Relaxed structures from a DFT study of the aqueous cleavage of the Si-N bond of Si(OSiH3)(NH2)2-NHSiH3 (a cluster model of silicon oxynitride) by HO2⁻ (keeping its O-O bond); 3 further explicit waters

They can include metastable forms and fragments. Learned potentials proposed many of the starting structures.

The reactants' complex (18 H, 3 N, 6 O and 3 Si atoms, charge -1, singlet), relaxed in B3LYP-D4 in a continuum of water:
30
pbc="F F F"
N 0.647 -1.584 1.263
Si 0.157 0.069 1.347
N 1.623 0.974 1.354
O -0.8 0.351 2.66
Si -1.075 1.313 3.962
N -0.807 0.476 0.001
Si -2.355 1.228 -0.059
O 0.686 -2.272 -1.515
O 0.568 -0.971 -2.179
O -1.919 -1.084 -3.06
O 1.704 -1.402 -4.513
O 2.732 0.33 -1.279
H -0.03 -2.281 1.577
H 1.56 -1.819 1.655
H 2.317 0.761 2.073
H 1.538 1.987 1.266
H -0.589 0.641 5.193
H -2.533 1.551 4.077
H -0.372 2.61 3.805
H -0.442 0.091 -0.885
H -2.421 2.355 0.908
H -3.483 0.311 0.267
H -2.582 1.751 -1.43
H -2.185 -0.169 -3.228
H 0.702 -2.031 -0.551
H -0.969 -1.016 -2.731
H 1.282 -1.241 -3.61
H 2.657 -1.35 -4.351
H 2.447 0.571 -0.368
H 1.938 -0.15 -1.649

The products' complex (18 H, 3 N, 6 O and 3 Si atoms, charge -1, singlet), relaxed in B3LYP-D4 in a continuum of water:
30
pbc="F F F"
N -0.701 -0.113 2.723
Si -1.123 0.028 1.079
N -2.813 -0.022 0.908
O -0.535 -1.171 0.112
Si -0.05 -2.74 0.114
N 0.821 -0.137 -2.594
Si -0.852 -0.386 -2.978
O -0.535 1.474 0.511
O 0.912 1.611 0.782
O 2.59 -0.354 0.169
O 0.955 3.063 2.963
O 1.464 2.53 -1.684
H -0.998 -0.929 3.255
H 0.214 0.207 3.031
H -3.407 0.611 1.438
H -3.233 -0.261 0.013
H 0.757 -3.033 1.324
H -1.234 -3.636 0.097
H 0.764 -2.987 -1.097
H 1.491 -0.446 -3.299
H -1.705 0.524 -2.181
H -1.351 -1.775 -2.779
H -1.002 -0.055 -4.419
H 1.307 2.274 -0.732
H 2.645 -0.934 0.941
H 1.896 0.328 0.41
H 0.935 2.493 2.129
H 0.4 2.587 3.598
H 1.143 -0.448 -1.675
H 1.247 1.693 -2.156

An intermediate (18 H, 3 N, 6 O and 3 Si atoms, charge -1, singlet), relaxed in B3LYP-D4 in a continuum of water:
30
pbc="F F F"
N -1.993 -0.242 0.384
Si -0.021 0.04 0.572
N -0.016 -1.235 1.769
O 1.712 0.219 0.651
Si 2.883 0.237 -0.484
N -0.289 1.728 0.959
Si 0.957 2.78 1.536
O 0.152 -0.374 -1.08
O -0.972 -0.29 -2.017
O -0.251 -3.662 0.233
O -1.626 -2.791 -2.051
O -0.937 2.368 -1.982
H -2.603 0.398 0.896
H -2.287 -1.193 0.62
H -0.835 -1.379 2.357
H 0.828 -1.317 2.333
H 3.106 -1.101 -1.093
H 2.639 1.214 -1.577
H 4.149 0.636 0.192
H -1.233 2.037 1.186
H 1.673 2.29 2.744
H 0.29 4.058 1.912
H 1.974 3.1 0.504
H -2.142 -0.133 -0.637
H -0.13 -2.833 0.76
H -0.724 -3.369 -0.579
H -1.374 -1.802 -2.095
H -1.255 -3.186 -2.852
H -0.678 2.425 -1.043
H -0.997 1.376 -2.119

An intermediate (18 H, 3 N, 6 O and 3 Si atoms, charge -1, singlet), relaxed in B3LYP-D4 in a continuum of water:
30
pbc="F F F"
N 0.384 -1.085 -0.921
Si -0.204 0.092 0.254
N 0.791 1.506 0.608
O 0.334 -0.853 1.631
Si 1.66 -1.533 2.262
N -1.826 0.073 0.89
Si -2.295 -0.683 2.359
O -1.213 2.401 -0.919
O -0.793 1.057 -1.284
O -2.903 0.005 -2.597
O 2.964 -0.375 -1.622
O 1.341 1.596 -2.949
H -0.022 -1.058 -1.855
H 0.381 -2.051 -0.596
H 1.288 1.514 1.496
H 1.428 1.817 -0.125
H 2.805 -0.581 2.318
H 1.369 -1.987 3.648
H 2.105 -2.718 1.475
H -2.554 0.553 0.366
H -3.76 -0.44 2.513
H -1.651 -0.134 3.583
H -2.112 -2.16 2.39
H -2.124 0.402 -2.126
H -0.572 2.574 -0.181
H -2.827 0.323 -3.508
H 2.061 -0.677 -1.3
H 3.384 0.018 -0.842
H 0.546 1.412 -2.391
H 2.016 0.992 -2.578

An intermediate (18 H, 3 N, 6 O and 3 Si atoms, charge -1, singlet), relaxed in B3LYP-D4 in a continuum of water:
30
pbc="F F F"
N -0.096 -2.047 -0.744
Si -0.241 -0.733 0.394
N 0.549 -0.652 1.951
O -1.735 -1.273 1.077
Si -3.288 -0.89 0.757
N 1.499 0.135 -0.366
Si 2.914 -0.695 -1.032
O -1.058 0.649 -0.203
O -0.505 1.456 -1.294
O -0.89 -0.509 -3.092
O 0.582 2.157 2.63
O 0.273 3.462 0.16
H -0.705 -2.842 -0.565
H 0.798 -2.388 -1.087
H 1.555 -0.791 2.018
H 0.087 -1.158 2.704
H -3.672 0.451 1.272
H -4.145 -1.892 1.449
H -3.614 -0.948 -0.692
H 1.798 0.777 0.376
H 2.487 -1.428 -2.242
H 3.422 -1.639 -0.011
H 3.968 0.287 -1.378
H -0.681 -1.193 -2.415
H 1.004 0.767 -1.052
H -0.779 0.324 -2.556
H 0.462 2.613 1.765
H 0.527 1.193 2.417
H -0.057 2.718 -0.451
H -0.459 4.094 0.21

A reactant or product on its own (8 H, 2 N, 3 O and 2 Si atoms, singlet), relaxed in B3LYP-D4 in a continuum of water:
15
pbc="F F F"
N -0.577 -0.894 -1.751
Si -0.202 -0.767 -0.109
N -0.809 -2.092 0.743
O 1.447 -0.891 0.295
O 2.15 0.305 -0.136
O -0.679 0.721 0.366
Si -0.258 2.228 0.87
H -0.691 -0.073 -2.339
H -0.362 -1.728 -2.292
H -1.67 -2.554 0.462
H -0.564 -2.288 1.71
H 2.665 -0.028 -0.894
H -1.487 2.891 1.367
H 0.299 3.014 -0.257
H 0.738 2.156 1.966
